Computed values

Crystal, Case, Functional, Remark, Result
"aqueous Ti(OH)3-OTi(OH)3 + HF2⁻ reaction (Ti–O cleavage, TiO2 cluster model)", "with 3 extra explicit water molecules and 1 M etchant, route where the new group first attaches to the metal", ωB97M-V/C-PCM//B3LYP-D4, "this method missed its lab check; the change with temperature is unreliable; the metal has fewer neighbors than in many solids, so may react far more easily than its film; the metal may hold too few waters; ωB97M-V's barriers on metals are below measured ones; forms with a further bridge, which can be much lower, were left out", log10 of the pseudo-first-order Eyring rate constant per bond in s⁻¹ at 80 °C and 1 mol/L etchant 5.3
glassy SiO2, "reaction Si-O + HCl → Si-Cl + H-O of one molecule with one Si-O bond, one representative site, d(Si–O) = 1.61 Å, ∠Si–O–Si = 158°, attacked Si bound to 4 O, leaving O to 2 Si", r2SCAN+rVV10, this method missed its lab check on reaction energies; a learned potential made the glass, reaction energy relative to the gas-phase molecule and the pristine glass (negative = exothermic) 1.03 eV
SiO2 on 4H-SiC(1-100), O atom (bonded to 2 Si at 1.63 to 1.65 Å with an angle of 124°; 0.3 Å into the amorphous SiO2 from the interface) in a stack, HSE06 ΔSCF, atoms' shifts narrowly missed their lab check; one small model of the interface, O 1s core-level shift with respect to the mean binding energy in the a-SiO2 interior -0.64 eV
substrate-free film of 10 cation planes cut parallel to (110) from a halite-type MgO crystal (Fm-3m), "2×2 slab model with a 50 Å² cross section, 3 H2O added to each of its two faces", r2SCAN+rVV10, this method missed its lab check, "surface energy (mean of both faces, relative to the crystal and free H2O at 0 K) 0.3 J/m^2; binding energy per adsorbed H2O relative to the pristine film (negative for favorable binding) -2.478 eV"
an adatom of S on free-standing monolayer 1T-PtS2, -, r2SCAN+rVV10 + spin-orbit coupling, such values missed their lab check, (+1/0) thermodynamic transition level above the valence band edge -0.26 eV; (+1/0) thermodynamic transition level below the conduction band edge 2.28 eV; ε(+1/0) vs. vacuum -6.86 eV; (0/-1) thermodynamic transition level above the valence band edge 2.33 eV; (0/-1) thermodynamic transition level below the conduction band edge -0.31 eV; ε(0/-1) vs. vacuum -4.27 eV
CCCCC adsorbed on Si-terminated NiSi2(111), -, RPBE//rev-vdW-DF2, the same calculation in rev-vdW-DF2 missed its lab check, formation energy w.r.t. CH4(g) + H2(g) 11.99 eV
bare copper (111) facet, "etch step HF(g) → F (on 3 Cu) + H (on 3 Cu) (HF breaking its H-F bond), 0.88 nm^2 surface supercell", transition-state theory on rev-vdW-DF2//r2SCAN+rVV10, not checked against measurements, "log10 of the gas-surface reaction rate per open site in s⁻¹ at 1 Torr and 25 °C, gas phase as the initial state -6.6; log10 of the gas-surface reaction rate per open site in s⁻¹ at 1 Torr and 250 °C, gas phase as the initial state -2.1; log10 of the gas-surface reaction rate per open site in s⁻¹ at 1 Torr and 600 °C, gas phase as the initial state 0.5; log10 of the rate coefficient in s⁻¹ for crossing the activation barrier from the adsorbed state, 25 °C -0.6"
"TiN (100), bare", "reaction [C2H2N3]* + MoO2Cl2 → Cl* + [C2H2N3]MoO2Cl* at a full inhibitor layer of 1,2,4-triazole (bound by triazole → C2H2N3* + ½ H2; 5.6 per nm²), less one molecule per cell,, simulation cell cross-section 1.78 nm²", r2SCAN+rVV10, not checked against measurements; in the adsorbed product the ligand only bridges to the surface, ΔE_rxn (separated reactants → adsorbed products) -2.61 eV